First-principles data

Calculations on PbMg2Se2Te in Immm (+1.5% uniaxial deformation along [001]) with r2SCAN yield an electron band mass of 0.32 m_e.